HfZr₂MoO₈ (No. 25) by CHGNet 0.3.0 (machine-learned potential) → lowest optical phonon frequency at Γ (imaginary shown as negative) -76.51 cm⁻¹
SnSiGe2 (P-4m2), -2% uniaxial strain along [100] by DFT (PBE) → lowest optical phonon frequency at Γ (imaginary shown as negative) 68.10 cm⁻¹
MgCdS2 (R3m) by PET-MAD-S 1.6 (machine-learned potential) → lowest optical phonon frequency at Γ (imaginary shown as negative) 62.96 cm⁻¹
CSi₃ (No. 115) by DFT-LDA → lowest optical phonon frequency at Γ (imaginary shown as negative) 181.7 cm⁻¹
B₂NP (No. 160), (0001) biaxial strain, ε∥ = +2%, ε⊥ = 0 by PET-MAD-S 1.6 (machine-learned potential) → lowest optical phonon frequency at Γ (imaginary shown as negative) 310.1 cm⁻¹
ordered Hg₀.₂₅Zn₀.₇₅S (No. 156), (0001) biaxial strain, ε∥ = +1.5%, ε⊥ = 0 by DFT (PBE) → lowest optical phonon frequency at Γ (imaginary shown as negative) 32.83 cm⁻¹
LuIn₃ (No. 221) by r2SCAN meta-GGA → lowest optical phonon frequency at Γ (imaginary shown as negative) 85.24 cm⁻¹
Sr₂HfSnO₆ (No. 87) by SevenNet-l3i5 (machine-learned potential) → lowest optical phonon frequency at Γ (imaginary shown as negative) -85.40 cm⁻¹